In3GaO6 (R3) (+2.4% biaxial strain in the (0001) plane) was studied in r²SCAN+D3(BJ), where its strain energy per atom equals 15.62 meV atom⁻¹ and its average of the two in-plane principal stresses (tension taken as positive) equals 8.622 GPa. Within PBEsol, ordered In$_{0.75}$Ga$_{0.25}$Se (I422, tetragonal) (biaxially strained by +2.4% in the (110) plane, cell otherwise fixed) is found to have a strain energy per atom of 6.618 meV atom⁻¹ and an average of the two in-plane principal stresses (tension taken as positive) of 1.708 GPa. Within PBE, Ba$_{2}$InNbO$_{6}$ (P4/mmm, tetragonal) (biaxially strained by +0.5% in the (001) plane) is found to have a strain energy per atom of 0.515 meV atom⁻¹ and an average of the two in-plane principal stresses (tension taken as positive) of 1.419 GPa. Within LDA, a sheet of BiSbSe3 (+1.2% biaxial strain in its plane) is found to have a strain energy per atom of 2.386 meV atom⁻¹ and a mean in-plane stress (σ$_{xx}$ + σ$_{yy}$)/2 (negative in compression) of 1.070 N/m.